Compound & Symmetry & System & Theory & Remark & Result \\
\hline
dissociation of SiN(C(CH$_3$)(NCH$_3$))(CH$_3$)* into Me-amd* and Si* on the Ru(10$\bar{1}$1) surface & - & Me-amd: N,N'-dimethylacetamidinate & r2SCAN+rVV10//rev-vdW-DF2 & the same calculation in rev-vdW-DF2 missed its lab check & barrier height from the adsorbed reactant to the transition state 0.78 eV \\
Zr-doped SrTiO$_3$ perovskite (1 Zr replacing Ti per 4 f.u.) & - & pseudomorphic (110) layer, equibiaxial strain 0%, crystal symmetry P1, pseudocubic axis convention a ≤ b & r2SCAN+rVV10 & not checked against measurements; for one orientation of the dopants; the cell is polar, so this may be a frozen ferroelectric's response; omits the quantum motion that keeps real SrTiO3 non-polar; includes local shifts around the defects & formal-charge ionic polarization 12.9 μC cm⁻² \\
wurtzite-structure AlN with 33.3% of its cation sites occupied by La & - & (0001)-oriented film at -2% biaxial strain, single Al$_{32}$La$_{16}$N$_{48}$ special quasirandom structure & DFT (r2SCAN) & not checked against measurements & cell parameter a 3.319 Å; unit-cell edge c 5.504 Å \\
hexagonal indium(III) nitride & #186 & Ge substituting for N at an IDB*-type inversion domain boundary on (10$\bar{1}$0), charge state -1 & HSE06 on r2SCAN geometries & not checked against measurements & segregation energy at the site closest to the fault plane (negative = bound) 0.184 eV; minimum segregation energy among sites near the fault, negative if attractive -0.007 eV \\
low-cristobalite SiO$_2$ (101) facet terminated by single silanols at 4.9/nm² & - & Cl atom (in Cl3H2Hf2O3; bonded to Hf; accepting an H bond from O; one of 3 alike) of the adsorbed product of the step Hf-O-H* + HfCl4 → Hf-O-HfCl3* + HCl (earlier: HfCl4 binds at O-H and loses Cl as HCl, then H2O replaces the grafted group's Cl with OH, releasing HCl (three times)), coverage = 0.61/nm2 & HSE06 ΔSCF on r2SCAN+rVV10 geometries & its lab check passed, but had no case like this; the product may have lower forms & E$_B$(Cl 2p3/2) (adsorbate-free surface E$_{vac}$ = 0, calibrated to one experimental line) 204.72 eV \\
tetragonal copper dialuminide & #140 & random distribution of interstitial carbon, 6.2 for every 100 atomic sites of the perfect crystal & r2SCAN on PBEsol geometries & - & density of states at the Fermi level 0.27 states/(eV atom) \\
[Co(H$_2$O)$_6$]³⁺(aq) + NO$_3$⁻(aq) ⇌ [Co(NO$_3$)(H$_2$O)$_5$]²⁺(aq) + H$_2$O & - & ligand, in any protonation state: nitrate & r2SCAN-D4/SMD//B3LYP-D4 with 12 explicit outer waters & the same calculation in ωB97M-V/SMD missed its lab check; the method's mean absolute error on like measurements is 1.9 log units & common logarithm of the equilibrium binding constant at 25 °C 3.3 \\
alpha-aluminium oxide & - & C-H pair (C$_\text{O}$–H$_\text{i}$), charge +3, C1 symmetry, local vibrational mode: the 2nd highest of 4, a bend or wag of H across its bond to C & DFT (r2SCAN) & - & ω$_{harm}$ 1647 cm-1; harmonic wavenumber with deuterium substituted for the hydrogen atom of the defect 1235 cm-1; harmonic vibrational wavenumber after ¹²C → ¹³C isotopic substitution of the defect's C 1642 cm-1 \\